First-principles data

monoclinic As2 B5 N3 [Cm, no. 8], +2% biaxial strain in the (001) plane / v2-sregTM / theoretical band gap E_g: 0.26 eV